{"formula": "antifluorite Li2Se", "sg": "Fm-3m", "xc": "DFT (LDA)", "effective mass of electrons [m_0]": 0.36}
{"formula": "rhombohedral ordered Sc₀.₅Ga₀.₂₅Al₀.₂₅N", "sg": "R3m, No. 160", "xc": "PW91", "effective mass of electrons [m_0]": 0.38}
{"formula": "orthorhombic BN (boron nitride)", "sg": "Fmm2, No. 42", "xc": "DFT (LDA)", "effective mass of electrons [m_0]": 0.46}
{"formula": "tetragonal ordered AlP₀.₅Sb₀.₅", "sg": "P4̄m2, No. 115", "case": "-0.75% [001] uniaxial strain", "xc": "WC", "effective mass of electrons [m_0]": 0.20}